Computed values

| Crystal | Case | Theory | Remark | Mean energy of the lowest Zr d level in the conduction band (above the valence band edge) [eV] | Bottom of the lowest Zr d level in the conduction band (above the valence band edge) [eV] | Top of the lowest Zr d level in the conduction band (above the valence band edge) [eV] | Filling of the lowest Zr d level in the conduction band [%] | Share on Zr of the lowest Zr d level in the conduction band [%] |
|---|---|---|---|---|---|---|---|---|
| Zn2SnO4 (P4122) with 6.25% Zr substitution for Zn (1.5×10²¹ cm⁻³) | neutral dopant in a periodic supercell, site coordinated by 6 O, undoped r2SCAN lattice parameters, site symmetry 2, without SOC | LAK on r²SCAN geometries | not checked against measurements; another form is close in energy, and other methods may prefer it | 4.46 | 4.13 | 4.56 | 0.0 | 54 |